Calculated properties

| Formula | Space group | Case | Functional | Remark | Result |
|---|---|---|---|---|---|
| RbLi2SbBr6 | R-3, No. 148 | biaxially strained by +1.6% in the (0001) plane, cell otherwise fixed | DFT-PBEsol | - | lowest q = 0 optical phonon frequency ν_opt (minus sign if imaginary) 38.24 1/cm |
| Y3Ru2Ni | P4/mmm, No. 123 | (110) biaxial strain, ε = -1% | DFT-PBEsol | - | lowest q = 0 optical phonon frequency ν_opt (minus sign if imaginary) 65.66 1/cm |
| Cd3Hg3Se5Te | P3m1, No. 156 | - | SG4 | - | lowest q = 0 optical phonon frequency ν_opt (minus sign if imaginary) 15.77 1/cm |
| AlTiZnGa | Pmmm, No. 47 | - | DFT-PBEsol | - | lowest q = 0 optical phonon frequency ν_opt (minus sign if imaginary) 158.0 1/cm; total EPC strength λ 0.153; electronic mean free path ℓ at 300 K 20.77 nm |
| BaPdN | P4_2/mmc, No. 131 | - | MACE-MPA-0 (machine-learned potential) | - | lowest q = 0 optical phonon frequency ν_opt (minus sign if imaginary) 59.26 1/cm |
| LaRu2Ga2 | I4/mmm, No. 139 | - | DFT-HSE06 | - | lowest q = 0 optical phonon frequency ν_opt (minus sign if imaginary) 103.6 1/cm |
| Cs2NaInI4 | P2/m | - | DFT-r2SCAN | - | lowest q = 0 optical phonon frequency ν_opt (minus sign if imaginary) 18.92 1/cm; one-third of the trace of the high-frequency dielectric tensor 3.395; long-wavelength refractive index n∞ averaged over polarisation directions 1.843 |
| W3Ge5As | C2, No. 5 | - | DFT-r2SCAN | - | lowest q = 0 optical phonon frequency ν_opt (minus sign if imaginary) 97.48 1/cm |
| TiWVC3 | P3m1 | -0.5% biaxial strain in the (10-10) plane | DFT-PBEsol | - | lowest q = 0 optical phonon frequency ν_opt (minus sign if imaginary) 121.7 1/cm |
| CuNb3O8 | C2/c, No. 15 | - | DFT-HSE06 | - | lowest q = 0 optical phonon frequency ν_opt (minus sign if imaginary) 54.98 1/cm |
| Mg3ZrTi2Pd6 | Immm, No. 71 | - | PET-OMAD-S (machine-learned potential) | - | lowest q = 0 optical phonon frequency ν_opt (minus sign if imaginary) 53.89 1/cm |
| Zn2PbO4 | Fd-3m, No. 227 | - | HSE12 | - | lowest q = 0 optical phonon frequency ν_opt (minus sign if imaginary) 104.4 1/cm |
| InAl4SbAs4 | R3m | +1% biaxial strain in the (11-20) plane | DFT-PBEsol | - | lowest q = 0 optical phonon frequency ν_opt (minus sign if imaginary) 36.72 1/cm |
| YScN2 | P3m1 | - | DFT-PBEsol | - | lowest q = 0 optical phonon frequency ν_opt (minus sign if imaginary) 87.28 1/cm |
| Mg4SnSe2Te3 | R3m, No. 160 | biaxially strained by +2% in the (0001) plane, cell otherwise fixed | DFT-PBEsol | - | lowest q = 0 optical phonon frequency ν_opt (minus sign if imaginary) 43.11 1/cm |
| HgZnS2 | Pmn2_1, No. 31 | - | optPBE-vdW | - | lowest q = 0 optical phonon frequency ν_opt (minus sign if imaginary) 19.46 1/cm |
| CsNaMg2Sb2 | P-3m1, No. 164 | in the CsNaCd2Sb2 lattice | DFT-PBEsol | - | lowest q = 0 optical phonon frequency ν_opt (minus sign if imaginary) 45.60 1/cm |
| CoNi5 | P-62m, No. 189 | in the CoPd5 lattice | EAM (force field) | - | lowest q = 0 optical phonon frequency ν_opt (minus sign if imaginary) 45.27 1/cm |
| Co3CuAl2 | P4mm, No. 99 | (001) biaxial strain, ε = -3% | MACE-MPA-0 (machine-learned potential) | - | lowest q = 0 optical phonon frequency ν_opt (minus sign if imaginary) 115.0 1/cm |
| TiNiCuAl | F-43m, No. 216 | (001) biaxial strain, ε = +1% | DFT-PBEsol | - | lowest q = 0 optical phonon frequency ν_opt (minus sign if imaginary) 128.9 1/cm |
| TiAg | Pmma | +2.4% biaxial strain in the (010) plane | PET-OMat-S (machine-learned potential) | - | lowest q = 0 optical phonon frequency ν_opt (minus sign if imaginary) 82.74 1/cm |
| magnesium metagermanate ilmenite | - | - | rev-vdW-DF2 | - | lowest q = 0 optical phonon frequency ν_opt (minus sign if imaginary) 195.4 1/cm; average lattice thermal conductivity at 300 K 15.68 W m⁻¹ K⁻¹; lattice thermal conductivity perpendicular to the c axis at 300 K 16.59 W m⁻¹ K⁻¹; c-axis lattice thermal conductivity at 300 K 13.85 W m⁻¹ K⁻¹; isotropic average of the lattice thermal conductivity tensor at 300 K in the absence of isotopic disorder 16.08 W m⁻¹ K⁻¹ |
| BaNi2Ti2O7 | I4/mmm, No. 139 | - | DFT-r2SCAN | not the ground state | lowest q = 0 optical phonon frequency ν_opt (minus sign if imaginary) -248.1 1/cm |
| MgInCu3Ag | R3m | - | PET-OMAD-S (machine-learned potential) | - | lowest q = 0 optical phonon frequency ν_opt (minus sign if imaginary) 45.60 1/cm |